DFT results

## rhombohedral Co3RuSi8 in R-3m, rhombohedral, ε_biax = +1.2% in the (0001) plane
SevenNet-0 (machine-learned potential) results
V/N: 14 Å^3/atom